Simulation summary

Compound & System & Theory & Remark & Result \\
\hline
adsorbed Mn cluster of size n = 2 on Ta(110) & lowest total energy among the structures sampled, no cluster-surface reaction & r2SCAN+rVV10 & this method missed its lab check & energy gain per atom on clustering of isolated adatoms (positive if clustering is favourable) 0.02 eV; single-atom removal energy, referenced to an isolated adatom on the surface 0.04 eV; per-atom atomization energy of the supported cluster, to free atoms and the bare surface 3.47 eV \\
4H-SiC (11$\bar{2}$0), clean & C atom (bonded to 3 H and Si; one of 3 alike) of intact adsorbed SiMe3(NMe2), adsorbate coverage of 0.93 per nm² & PBEsol ΔSCF on r2SCAN+rVV10 geometries & not checked against measurements; at best metastable, as a reacted form is lower & C 1s core-level shift (CLS) from the C site with 3 H and one Si as nearest neighbors in an isolated DMATMS molecule 0.20 eV \\
the first intermediate in the aqueous cleavage of the Si-Si bond of SiF3-SiH(SiH3)2 (a cluster model of silicon) by HF2⁻ & 3 further explicit waters, etchant at 1 mol/L, associative path; at this point: adduct & ωB97M-V/SMD//B3LYP-D4 & - & Wiberg bond index (WBI) for the Si-Si bond to the departing group 0.87; q$_{IAO}$(central Si) 1.72 e; IAO charge q(Si) of the leaving atom -0.10 e \\
amorphous Ga-Zn oxide (Ga:Zn = 1:5) & Zn atom (bonded to 4 O; to 5 O without the defect; 2.40 Å from the defect) at an O vacancy holding one H (charge +1; as H on metal; the missing O was bonded to 5 Zn; nearest metals Zn at 2.1 Å, Zn at 2.1 Å, Zn at 2.4 Å, Zn at 2.4 Å and Zn at 2.8 Å) & HSE06 on r2SCAN geometries & such values missed their lab check; a learned potential made the glass & ⁶⁷Zn NMR quadrupolar coupling parameter C_Q -23.9 MHz \\